First-principles data

When Ba3As2O8(01-12) [R-3m] with a Si(100) [Fd-3m] overlayer, fit 2 is calculated with r2SCAN+rVV10, the interfacial work of separation is 0.920 J m-2, the minimum interfacial distance is 1.76 Å and the interface dipole Δ is 2.54 eV. We ran r2SCAN+rVV10 on ZrSiO4(100) [I41/amd] with an AgInS2(101) [I-42d] overlayer and found that its interfacial work of separation is 0.523 J m-2, its minimum interfacial distance is 2.22 Å and its interface dipole Δ is 0.420 eV. When the Cu3VS4(110) [P-43m]/CuInS2(110) [I-42d] heterojunction is calculated with r2SCAN+rVV10 with HSE06 band edges, the hole barrier from Cu3VS4 into CuInS2 is 0.204 eV and the electron barrier from CuInS2 into Cu3VS4 is 1.02 eV. When Fm-3m Na2Te(111) on F-43m GaSb(111)B, fit 2 is calculated with r2SCAN+rVV10, the interfacial work of separation is 0.530 J m-2, the minimum interfacial distance is 2.60 Å and the interface dipole Δ is -1.62 eV. When MoV on amorphous ZrO2 is calculated with r²SCAN (remark: a learned potential made the glass), the vacuum WF of the gate electrode with the dielectric removed is 4.03 eV and the unrelaxed W_sep is 3.24 J m-2. When the MgCl2(0001) [P-3m1]/Ca2Pt3O8(0001) [R-3m] heterojunction is calculated with r2SCAN+rVV10 with HSE06 band edges, the hole barrier from MgCl2 into Ca2Pt3O8 is -4.73 eV and the electron barrier from Ca2Pt3O8 into MgCl2 is -0.690 eV. We ran r2SCAN+rVV10 with HSE06 band edges on the LiCoO2(10-14) [R-3m]/Al2O3(100) [C2/m] heterojunction and found that its hole barrier from LiCoO2 into Al2O3 is 1.02 eV and its electron barrier from Al2O3 into LiCoO2 is -1.36 eV. When SrTiN2(001) [P4/nmm] with an Au(100) [Fm-3m] overlayer is calculated with r2SCAN+rVV10 (remark: this method failed a lab check: work of separation), the interfacial work of separation is 1.14 J m-2. We ran r2SCAN+rVV10 with HSE06 band edges on Pnma LaGaO3(001) on Fm-3m SnTe(110) and found that its hole barrier from LaGaO3 into SnTe is -3.48 eV and its electron barrier from SnTe into LaGaO3 is 1.77 eV. When monolayer MoSSe (S side down) on RuAl(110) is calculated with r2SCAN+rVV10, the unrelaxed work of adhesion is 1.65 J m-2, the sheet-to-surface distance is 2.25 Å, the contact work function is 4.83 eV and the vacuum level shift on adding the 2D layer is -0.562 eV. We ran r2SCAN+rVV10 on Fm-3m Ag(100) on Pnma BeAl2O4(010) and found that its minimum interfacial distance is 2.39 Å and its interface dipole Δ is 0.0971 eV. We ran r2SCAN+rVV10 on Fm-3m Cu(111) on Fm-3m ThO2(111) (remark: this method failed a lab check: work of separation) and found that its interfacial work of separation is 1.02 J m-2.